DFT results

| Compound | System | Theory | Remark | Result |
|---|---|---|---|---|
| antiparallel bilayer of Sb2Te3 in AbCaB CbAcB stacking | sites labeled bottom to top, uppercase for anions and lowercase for cations | HSE06-D3(BJ) on r2SCAN+rVV10 geometries | not checked against measurements | electrostatic potential jump from the vacuum below to the vacuum above 43.3 mV |
| SnSSe/ZrSe₂ van der Waals bilayer in AbC CbA stacking, upper SnSSe layer with Se facing ZrSe₂, S facing vacuum and Sn in between | stacking written from the bottom layer up, anion sites capitalized, lattice mismatch fully accommodated by strain | optB86b-vdW | not checked against measurements | electrostatic potential jump from the vacuum below to the vacuum above -241.5 mV |
| a bilayer of GaSe-type Ga2SSe (S-Ga-Ga-Se from the bottom) on SnS2 midway between AbC AbbA and AbC BccB stacking | sites lettered from the bottom, anions in capitals, strained to a common lattice | rev-vdW-DF2 | not checked against measurements | electrostatic potential jump from the vacuum below to the vacuum above 317.8 mV |
| bilayer with HfS₂ below and HfSSe above, AbC AcB stacking, HfSSe layered Se-Hf-S from the bottom | stacking written from the bottom layer up, anion sites capitalized, lattice mismatch fully accommodated by strain | rev-vdW-DF2 | not checked against measurements | electrostatic potential jump from the vacuum below to the vacuum above 59.7 mV; ω_shear (rigid layers) 13.3 1/cm; interlayer breathing frequency ωLB in the rigid-layer model 30.5 1/cm |
| bilayer of BiTeCl (Te-Bi-Cl from the bottom) on BiTeCl (Cl-Bi-Te from the bottom) in AcB CaB stacking | sites labeled bottom to top, uppercase for anions and lowercase for cations | rev-vdW-DF2 | not checked against measurements | electrostatic potential jump from the vacuum below to the vacuum above -43.4 mV; ω_shear (rigid layers) 14.3 1/cm; interlayer breathing frequency ωLB in the rigid-layer model 24.1 1/cm; avg. ESP at upper-layer atoms minus avg. ESP at lower-layer atoms -44.9 mV |
| a bilayer of ZrSSe (S-Zr-Se from the bottom) on HfSe2 midway between AbC AcB and AbC BaC stacking | sites lettered from the bottom, anions in capitals, strained to a common lattice | optB86b-vdW | not checked against measurements | electrostatic potential jump from the vacuum below to the vacuum above -61.0 mV |
| bilayer with PtS₂ below and PtSSe above, AbC AcB stacking, PtSSe layered Se-Pt-S from the bottom | stacking written from the bottom layer up, anion sites capitalized, lattice mismatch fully accommodated by strain | rev-vdW-DF2 | not checked against measurements | electrostatic potential jump from the vacuum below to the vacuum above -403.8 mV; ω_shear (rigid layers) 20.7 1/cm; interlayer breathing frequency ωLB in the rigid-layer model 29.4 1/cm |
| a parallel bilayer of H-WTe2 on PtS2 in AbC BcB stacking | sites lettered from the bottom, anions in capitals, strained to a common lattice | optB86b-vdW | not checked against measurements | electrostatic potential jump from the vacuum below to the vacuum above 373.7 mV; ω_shear (rigid layers) 16.5 1/cm; interlayer breathing frequency ωLB in the rigid-layer model 27.7 1/cm |
| an antiparallel bilayer of CdI2-type ZnBr2 on PtSe2 in AbC CbA stacking | sites lettered from the bottom, anions in capitals, strained to a common lattice | optB86b-vdW | not checked against measurements | electrostatic potential jump from the vacuum below to the vacuum above 108.5 mV |
| R-type (parallel) bilayer GaSe with the stacking sequence AbbA BccB | at 2 GPa vertical pressure, sites listed from the bottom up, capitals for anions | rev-vdW-DF2 | not checked against measurements | electrostatic potential jump from the vacuum below to the vacuum above -40.7 mV; ω_shear (rigid layers) 19.6 1/cm; interlayer breathing frequency ωLB in the rigid-layer model 36.4 1/cm; avg. ESP at upper-layer atoms minus avg. ESP at lower-layer atoms -42.2 mV |
| bilayer with HfSe₂ below and SnSSe above, AbC CaB stacking, SnSSe layered S-Sn-Se from the bottom | stacking written from the bottom layer up, anion sites capitalized, lattice mismatch fully accommodated by strain | HSE06-D3(BJ) on r2SCAN+rVV10 geometries | not checked against measurements | electrostatic potential jump from the vacuum below to the vacuum above 380.4 mV |
| bilayer of GaSe-type Ga2SSe (S-Ga-Ga-Se from the bottom) on HfS2 in AbC CaaC stacking | stacking written from the bottom layer up, anion sites capitalized, lattice mismatch fully accommodated by strain | rev-vdW-DF2 | not checked against measurements | electrostatic potential jump from the vacuum below to the vacuum above 357.4 mV |
| bilayer with ZrS₂ below and HfSSe above, AbC AcB stacking, HfSSe layered Se-Hf-S from the bottom | stacking written from the bottom layer up, anion sites capitalized, lattice mismatch fully accommodated by strain | rev-vdW-DF2 | not checked against measurements | electrostatic potential jump from the vacuum below to the vacuum above 104.6 mV; ω_shear (rigid layers) 15.4 1/cm; interlayer breathing frequency ωLB in the rigid-layer model 35.3 1/cm |